formula; space group; case; measured; functional; remark; result
TaWMo3N5; P3m1; neutral vacancy on the Ta sublattice, 40 atoms per supercell, pure elements as reference; -; DFT-PBEsol; -; defect formation energy 1.73 eV
(101) MnFe2Al3 surface; P4/mmm; t_film = 8.1 Å; -; DFT-PBEsol; -; surface energy γ 2.55 J/m2
YPd7; Fm-3m; neutral H at an interstitial site, 32-atom simulation cell, Pd-rich chemical potentials; -; optPBE-vdW; doubtful: it includes the strain energy of another functional's geometry; defect formation energy -0.03 eV
TiTa2Nb3C3; R3; -; -; HISS; -; DOS within ~0.4 eV of EF 0.300 states/eV per atom
(100) sodium peroxide surface; Immm; t_film = 12.5 Å; -; DFT-r2SCAN; -; ionization potential 3.32 eV
ZrCuGeAs; P4/nmm; (100) surface, 3.7 Å film; -; DFT-HSE06; -; theoretical VBM–CBM gap 0.00 eV
MnPdTe2; R3m; -; -; rev-vdW-DF2; -; "DOS within ~0.4 eV of EF 0.532 states/eV per atom; spin polarization near the Fermi level 21.76 %; largest on-site spin moment 3.566 Bohr magnetons"
Mg3Hf2; R-3m; Zr on the Hf site, 1 out of 14; -; DFT-PBEsol; -; DOS within ~0.4 eV of EF 0.660 states/eV per atom
Zr3RhN; Cmcm; (110) surface, 9.4 Å film; -; DFT-HSE06; doubtful: it includes the strain energy of another functional's geometry; surface energy γ 2.13 J/m2
(110) YbGa surface; Pm-3m; t_film = 12.4 Å; -; MS-PBEl; doubtful: it includes the strain energy of another functional's geometry; surface energy γ 0.80 J/m2
CoPt2Ni; -; (100) film, about 9 Å thick ({110} on the underlying tetragonal axes), with Ru for the outermost Pt; -; DFT-HSE06; -; "DOS within ~0.2 eV of EF 0.318 states/eV per atom; spin polarization near the Fermi level -15.35 %; largest on-site spin moment 2.408 Bohr magnetons"
CoAgCu2; R3m; (11-20) surface, 7.8 Å film; -; DFT-PBEsol; -; work function 4.42 eV
TiMo3Al12; Cm; -; -; DFT-r2SCAN; doubtful: the average over energy may be far from the value at the Fermi level itself, and can even change the other way; DOS within ~0.4 eV of EF 0.361 states/eV per atom
Hf2Zr2TaS10; P-3m1; -; -; optB86b-vdW; -; DOS within ~0.4 eV of EF 0.220 states/eV per atom
BaAl; R-3m; Ga substituting for Al, 1 in 14; -; PBEsol0; doubtful; "theoretical largest energy gap near the Fermi level 0.938 eV; theoretical E_gap (HOMO-LUMO) 0.938 eV"
LaY2Fe8Ni; R3m; -; -; BEEF-vdW; -; net magnetization 1.39 μ_B/atom
(10-10) LuPdAl surface; P-62m; t_film = 12.4 Å; -; DFT-HSE06; -; work function 3.29 eV
Mg3Pd; P63/mmc; (11-20) surface, 9.2 Å film; -; DFT-HSE06; doubtful: it includes the strain energy of another functional's geometry; surface energy γ 0.89 J/m2
NbWMoSe6; Cm; N on the Se site (site 3 of 6), 1 out of 18; -; r2SCAN+SOC; -; DOS within ~0.4 eV of EF 0.380 states/eV per atom
Mg8Ag2In; Imm2; -; -; DFT-r2SCAN; -; DOS within ~0.4 eV of EF 0.299 states/eV per atom
(010) zinc selenide surface; Pmmn; t_film = 6.1 Å; ZnSe (F-43m): surface energy = 0.6 J/m² ((110) face, fracture energy, fracture experiments); DFT-HSE06; -; surface energy γ 0.22 J/m2
HfTaC2; P3m1; Nb on the Hf site (site 1 of 3), 1 out of 9; -; AM05; doubtful: it includes the strain energy of another functional's geometry; substitution energy 0.74 eV
(101) Mg5Ag4Cu surface; P4/mmm; t_film = 12.6 Å; -; DFT-PBEsol; doubtful; DOS within ~0.2 eV of EF 0.309 states/eV per atom
(11-20) KGdS2 surface; R-3m; t_film = 4.0 Å; -; DFT-PBEsol; -; largest on-site spin moment 6.925 Bohr magnetons
stannite-type copper zinc germanium sulfide; -; Co on the Ge site, 1 out of 4; -; DFT-PBEsol; doubtful: the moment doesn't fit the electron count, so bands are partly filled on this k-mesh; "net spin magnetic moment per cell 2.111 Bohr magnetons; largest on-site spin moment 1.483 Bohr magnetons"
Ag3CuIn4Te8; P-4; Tl on the In site (site 2 of 3), 1 out of 8; -; AM05; doubtful: it includes the strain energy of another functional's geometry; substitution energy 0.62 eV
(110) MnCo2Ga3 surface; P4/mmm; t_film = 3.9 Å; -; HSEsol; doubtful; work function 4.28 eV
Y2Rh5P2; P4/mmm; neutral H at an interstitial site, 36 atoms per supercell, pure elements as reference; -; PET-OMAD-S (machine-learned potential); -; defect formation energy -0.14 eV
(100) ScHfIr2 surface; I4/mmm; t_film = 4.4 Å; -; BEEF-vdW; doubtful: it includes the strain energy of another functional's geometry; surface energy γ 1.73 J/m2
CoAl3; P4_2/mnm; -; -; DFT-PBEsol; -; "DOS within ~0.4 eV of EF 0.309 states/eV per atom; VRH shear modulus G 79.25 GPa; polycrystalline Young's modulus (Hill) 194.4 GPa; elastic stiffness constant C11 239.9 GPa; elastic stiffness constant C12 61.12 GPa; elastic stiffness constant C13 80.02 GPa"
Co2Ni4Cu3Pt; C2; -; -; DFT-r2SCAN; -; net magnetization 0.62 μ_B/atom
CrV2S4; P-1; -; -; HISS; doubtful: the cell isn't fully relaxed; "DOS within ~0.4 eV of EF 0.009 states/eV per atom; largest on-site spin moment 3.032 Bohr magnetons"